Computed values

| Formula | System | Functional | Remark | Result |
|---|---|---|---|---|
| gas-phase reaction VOCl3 → VOCl2 + Cl | - | ωB97M(2)//PBE0-D3(BJ) | - | bond dissociation enthalpy at 298 K 349.0 kJ/mol |
| gas-phase reaction BBr → B + Br | - | CCSD(T)//PBE0-D3(BJ) | not checked against measurements | bond dissociation enthalpy at 298 K 420.6 kJ/mol |
| gas-phase reaction In(tBu)Cl2 → InCl2 + tBu | - | r²SCAN-D4//PBE0-D3(BJ) | not checked against measurements | bond dissociation enthalpy at 298 K 188.8 kJ/mol |
| gas-phase reaction HfH(OMe)3 → HfH(OMe)2 + OMe | - | ωB97M(2)//PBE0-D3(BJ) | not checked against measurements | bond dissociation enthalpy at 298 K 521.5 kJ/mol |
| gas-phase reaction CrO2Cl2 → CrOCl2 + O | - | r²SCAN-D4//PBE0-D3(BJ) | not checked against measurements | bond dissociation enthalpy at 298 K 455.2 kJ/mol |
| gas-phase reaction SiF3(NCO) → SiF3 + NCO | - | CCSD(T)//PBE0-D3(BJ) | not checked against measurements | bond dissociation enthalpy at 298 K 533.5 kJ/mol |
| gas-phase reaction BeI2 → BeI + I | - | r²SCAN-D4//PBE0-D3(BJ) | not checked against measurements | bond dissociation enthalpy at 298 K 372.2 kJ/mol |
| the gas-phase reaction Cu(OAc) → Cu + OAc | - | r²SCAN-D4//PBE0-D3(BJ) | not checked against measurements | bond dissociation enthalpy at 298 K 308.7 kJ/mol |
| gas-phase reaction Hf(SMe)4 → Hf(SMe)3 + SMe | - | ωB97M(2)//PBE0-D3(BJ) | not checked against measurements | bond dissociation enthalpy at 298 K 388.7 kJ/mol |
| the gas-phase reaction Ga(OMe)3 → Ga(OMe)2 + OMe | - | r²SCAN-D4//PBE0-D3(BJ) | not checked against measurements | bond dissociation enthalpy at 298 K 329.1 kJ/mol |
| gas-phase reaction Ge(iPr)4 → Ge(iPr)3 + iPr | - | CCSD(T)//PBE0-D3(BJ) | - | bond dissociation enthalpy at 298 K 306.0 kJ/mol |
| the gas-phase reaction SnH3Br → SnH3 + Br | - | ωB97M-V//PBE0-D3(BJ) | - | bond dissociation enthalpy at 298 K 324.7 kJ/mol; Gibbs energy of reaction at 298 K and 1 bar 287 kJ/mol; Gibbs energy of reaction at 500 K and 1 bar 261 kJ/mol; Gibbs energy of reaction at 700 K and 1 bar 235 kJ/mol |
| gas-phase reaction Sc(dmamp)3 → Sc(dmamp)2 + dmamp | dmamp: 1-dimethylamino-2-methyl-2-propoxo | r²SCAN-D4//PBE0-D3(BJ) | not checked against measurements; the functionals disagree widely | bond dissociation enthalpy at 298 K 480.9 kJ/mol |
| gas-phase reaction GaCl2Br → GaCl2 + Br | - | ωB97M(2)//PBE0-D3(BJ) | not checked against measurements | bond dissociation enthalpy at 298 K 348.2 kJ/mol |
| the gas-phase reaction InMe3(py) → InMe3 + pyridine | py: pyridine | r²SCAN-D4//PBE0-D3(BJ) | this method missed its lab check | bond dissociation enthalpy at 298 K 72.3 kJ/mol |
| gas-phase reaction Fe(iPr-amd)3 → Fe(iPr-amd)2 + iPr-amd | iPr-amd: N,N'-diisopropylacetamidinato | ωB97M-V//PBE0-D3(BJ) | not checked against measurements; a ground state's spin is unsure | bond dissociation enthalpy at 298 K 183.3 kJ/mol; Gibbs energy of reaction at 298 K and 1 bar 107 kJ/mol; Gibbs energy of reaction at 500 K and 1 bar 56 kJ/mol; Gibbs energy of reaction at 700 K and 1 bar 6 kJ/mol |
| gas-phase reaction YCl → Y + Cl | - | CCSD(T)//PBE0-D3(BJ) | not checked against measurements; the program warned about an electronic state | bond dissociation enthalpy at 298 K 510.6 kJ/mol |
| the gas-phase reaction SnF2(OH)2 → SnF(OH)2 + F | - | ωB97M-V//PBE0-D3(BJ) | - | bond dissociation enthalpy at 298 K 460.2 kJ/mol; Gibbs energy of reaction at 298 K and 1 bar 419 kJ/mol; Gibbs energy of reaction at 500 K and 1 bar 390 kJ/mol; Gibbs energy of reaction at 700 K and 1 bar 362 kJ/mol |
| gas-phase reaction SnCl4(AsH3) → SnCl4 + AsH3 | - | PBE0-D3(BJ) | not checked against measurements; a ligand is only loosely held | bond dissociation enthalpy at 298 K 9.0 kJ/mol; reaction entropy at 298 K and 1 bar 106 J/(mol K) |
| gas-phase reaction ZnH(OtBu) → Zn(OtBu) + H | - | CCSD(T)//PBE0-D3(BJ) | - | bond dissociation enthalpy at 298 K 346.0 kJ/mol |
| the gas-phase reaction Ga(allyl)Me2 → GaMe2 + allyl | - | r²SCAN-D4//PBE0-D3(BJ) | not checked against measurements | bond dissociation enthalpy at 298 K 225.3 kJ/mol |
| gas-phase reaction AsH2(OH) → AsH2 + OH | - | ωB97M(2)//PBE0-D3(BJ) | not checked against measurements | bond dissociation enthalpy at 298 K 326.9 kJ/mol |
| the gas-phase reaction SiMe3(hmds) → SiMe3 + hmds | hmds: bis(trimethylsilyl)amido | r²SCAN-D4//PBE0-D3(BJ) | not checked against measurements | bond dissociation enthalpy at 298 K 417.7 kJ/mol |
| gas-phase reaction Al(acac)3 → Al(acac)2 + acac | acac: acetylacetonato | ωB97M-V//PBE0-D3(BJ) | not checked against measurements; the program warned about an electronic state | bond dissociation enthalpy at 298 K 467.6 kJ/mol; Gibbs energy of reaction at 298 K and 1 bar 404 kJ/mol; Gibbs energy of reaction at 500 K and 1 bar 358 kJ/mol; Gibbs energy of reaction at 700 K and 1 bar 312 kJ/mol |